Computed values

Task: estimate the B3LYP-D4/C-PCM result for the H3PO4-induced splitting of the Si–N bond in a water-solvated silicon nitride cluster (Si(OH)3-NHSiH3) (cluster-continuum, 1 added explicit waters, etchant at 1 M, addition–elimination via an adduct) (remark: this method missed its lab check; ωB97M-V's Si-N barriers are far below those from measured etch rates).
Answer: Gibbs free energy rise ΔG (25 °C, between the two barrier-defining points of ωB97M-V) 25.2 kJ mol⁻¹

Q: What does B3LYP-D4/C-PCM give for the aqueous cleavage of the Ge-Ge bond of GeH2-Ge on an edge of a ten-atom cage cut from germanium and capped with H, as on a (100) face (a cluster model of germanium) by F⁻ (3 additional explicit water molecules, 1 M etchant, direct pathway without adduct formation) (remark: this method missed its lab check; ωB97M-V's barriers for Ge and SiGe are far above those from measured etch rates)?
A: The Gibbs free energy rise ΔG (25 °C, between the two barrier-defining points of ωB97M-V) is 171.2 kJ mol⁻¹.

Q: What does B3LYP-D4/C-PCM give for the aqueous cleavage of the Si-N bond of Si(NH2)2(OH)-N(SiH3)2 (a cluster model of silicon nitride) by HF with H3PO4 (3 further explicit waters, etchant at 1 mol/L, its parts already together, associative path) (remark: this method missed its lab check; probably overstates the barrier, as another protonated group would leave first; ωB97M-V's Si-N barriers are far below those from measured etch rates)?
A: The Gibbs free energy rise ΔG (25 °C, between the two barrier-defining points of ωB97M-V) is 47.7 kJ mol⁻¹.

Task: estimate the B3LYP-D4/C-PCM result for the oxidation of the Al–Sb bond in the AlSb cluster model AlCl2(H2O)-SbH2 by H2O2 in aqueous solution (explicit solvation by 3 extra waters, 1 molar etchant, oxidation in more than one elementary step) (remark: this method missed its lab check; the metal has fewer neighbors than in many solids, so may react far more easily than its film; the metal may hold too few waters; ωB97M-V's barriers on metals are below measured ones).
Answer: Gibbs free energy rise ΔG (25 °C, between the two barrier-defining points of ωB97M-V) 27.4 kJ mol⁻¹

Task: estimate the B3LYP-D4/C-PCM result for the oxidation of the Si–Ge bond in the SiGe cluster model Si(OH)3-Ge(SiH3)3 by H2O2 in aqueous solution (explicit solvation by 3 extra waters, 1 molar etchant, oxidation in more than one elementary step) (remark: this method missed its lab check; ωB97M-V's barriers for Ge and SiGe are far above those from measured etch rates).
Answer: Gibbs free energy rise ΔG (25 °C, between the two barrier-defining points of ωB97M-V) 74.0 kJ mol⁻¹

Q: What does B3LYP-D4/C-PCM give for cleavage of the Si–O bond in Si(CH3)F2-OSiH3, a molecular model of low-k organosilicate glass, by aqueous H3PO4 (explicit solvation by 3 further H2O, 1 mol dm⁻³ etchant, by an associative mechanism) (remark: this method missed its lab check)?
A: The Gibbs free energy rise ΔG (25 °C, between the two barrier-defining points of ωB97M-V) is 62.9 kJ mol⁻¹.

Task: estimate the B3LYP-D4/C-PCM result for the aqueous Si(OH)2F-OSiH3 + OH⁻ reaction (Si–O cleavage, SiO2 cluster model) (explicit solvation by 4 further H2O, 1 mol dm⁻³ etchant, by an associative mechanism) (remark: this method missed its lab check).
Answer: Gibbs free energy rise ΔG (25 °C, between the two barrier-defining points of ωB97M-V) 72.0 kJ mol⁻¹

Task: estimate the B3LYP-D4/C-PCM result for the aqueous MoO2(OH)-OMoO2OH + OH⁻ reaction (Mo–O cleavage, MoO3 cluster model) (hydrolysis reaction, 4 additional explicit waters, etchant concentration 1 mol/L) (remark: this method missed its lab check; the metal has fewer neighbors than in many solids, so may react far more easily than its film; the metal may hold too few waters; ωB97M-V's barriers on metals are below measured ones; forms with a further bridge, which can be much lower, were left out).
Answer: Gibbs free energy rise ΔG (25 °C, between the two barrier-defining points of ωB97M-V) 62.8 kJ mol⁻¹

Q: What does B3LYP-D4/C-PCM give for the aqueous-phase reaction of F⁻/NH4⁺ with the low-k OSG model cluster Si(CH3)(OH)2–OSi(OH)3 that breaks the Si–O bond (associative reaction path, 1 M etchant as a preformed complex, 3 added explicit waters) (remark: this method missed its lab check)?
A: The Gibbs free energy rise ΔG (25 °C, between the two barrier-defining points of ωB97M-V) is 61.1 kJ mol⁻¹.

Q: What does B3LYP-D4/C-PCM give for the aqueous cleavage of the Zr-N bond of Zr(OH)3-NHZr(OH)3 (a cluster model of the oxidised surface of a nitride of Zr) by HF (3 further explicit waters, etchant at 1 mol/L, a path on which the metal first binds the new group) (remark: this method missed its lab check; the metal has fewer neighbors than in many solids, so may react far more easily than its film; the metal may hold too few waters; ωB97M-V's barriers on metals are below measured ones; forms with a further bridge, which can be much lower, were left out)?
A: The Gibbs free energy rise ΔG (25 °C, between the two barrier-defining points of ωB97M-V) is 52.8 kJ mol⁻¹.

Task: estimate the B3LYP-D4/C-PCM result for aqueous germanium–germanium bond oxidation in the Ge(GeH3)3–GeH3 cluster model of Ge with ClO⁻ as the oxidant (one-step oxidation, [etchant] = 1 M, 3 extra explicit H2O) (remark: this method missed its lab check; only the oxidant's O transfer was searched, and its Cl transfer may be much faster; ωB97M-V's barriers for Ge and SiGe are far above those from measured etch rates).
Answer: Gibbs free energy rise ΔG (25 °C, between the two barrier-defining points of ωB97M-V) 99.9 kJ mol⁻¹

Task: estimate the B3LYP-D4/C-PCM result for the water-only wet etch step on an oxidized Ge nitride surface (cluster GeF3-NH2, Ge-N bond hydrolyzed) (microsolvated by 3 additional waters, in pure water, associative channel) (remark: this method missed its lab check).
Answer: Gibbs free energy rise ΔG (25 °C, between the two barrier-defining points of ωB97M-V) 74.6 kJ mol⁻¹

Task: estimate the B3LYP-D4/C-PCM result for the wet-etch step in which H3PO4 in water breaks the Zr-O bond of the ZrO2 cluster model Zr(OH)3-OZr(OH)3 (1 further explicit water, 1 mol/L etchant, metal-first pathway (the new group binds the metal first)) (remark: this method missed its lab check; the metal has fewer neighbors than in many solids, so may react far more easily than its film; the metal may hold too few waters; ωB97M-V's barriers on metals are below measured ones; forms with a further bridge, which can be much lower, were left out).
Answer: Gibbs free energy rise ΔG (25 °C, between the two barrier-defining points of ωB97M-V) 48.9 kJ mol⁻¹

Q: What does B3LYP-D4/C-PCM give for Ge-Ge scission by HF2⁻(aq) (Ge model cluster: Ge(GeH3)(OH)2-GeH3) (explicit solvation by 6 further H2O, 1 mol dm⁻³ etchant, by an associative mechanism) (remark: this method missed its lab check; ωB97M-V's barriers for Ge and SiGe are far above those from measured etch rates)?
A: The Gibbs free energy rise ΔG (25 °C, between the two barrier-defining points of ωB97M-V) is 127.5 kJ mol⁻¹.

Q: What does B3LYP-D4/C-PCM give for H3O⁺-assisted hydrolysis of Si(GeH3)2(OH)–GeH3 (a cluster mimicking SiGe) at the Si–Ge bond in water (3 additional explicit water molecules, 1 M etchant, direct pathway without adduct formation) (remark: this method missed its lab check; probably too high, as the hydronium must stay beside the bond; ωB97M-V's barriers for Ge and SiGe are far above those from measured etch rates)?
A: The Gibbs free energy rise ΔG (25 °C, between the two barrier-defining points of ωB97M-V) is 147.6 kJ mol⁻¹.

Q: What does B3LYP-D4/C-PCM give for the aqueous oxidation of the Si-Si bond of Si(OH)3-Si(GeH3)3 (a cluster model of SiGe) by H2O2 (3 further explicit waters, etchant at 1 mol/L, multistep oxidation) (remark: this method missed its lab check)?
A: The Gibbs free energy rise ΔG (25 °C, between the two barrier-defining points of ωB97M-V) is 87.6 kJ mol⁻¹.